DFT results

Q: What does r2SCAN+rVV10 give for an isolated slab with 3 metal-atom layers built from bulk non-polar Pbcn Hf0.5Zr0.5O2 in the (111) orientation (indices in the a, b, c = 4.9, 5.7, 5.2 Å setting, Hf/Zr alternating plane by plane, adsorbate-free) (remark: not checked against measurements; it may have no barrier to the lower form; only metastable)?
A: The cation layer 1 effective coordination number (layers numbered from the higher-vacuum-level side) is 4.9, the cation layer 2 effective coordination number (layers numbered from the higher-vacuum-level side) is 5.8 and the cation layer 3 effective coordination number (layers numbered from the higher-vacuum-level side) is 4.8.

Task: estimate the r2SCAN+rVV10 result for a freestanding (100)-oriented ZrO2 thin film 7 cation layers thick, cut from the ferroelectric orthorhombic Pca2_1 phase (bulk P ∥ c, clean slab) (remark: not checked against measurements).
Answer: effective coordination number (ECN) in cation layer 1 from the surface, top and bottom averaged 4.8, effective coordination number (ECN) in cation layer 2 from the surface, top and bottom averaged 6.1, effective coordination number (ECN) in cation layer 3 from the surface, top and bottom averaged 6.5 and effective coordination number (ECN) in cation layer 4 from the surface, top and bottom averaged 6.6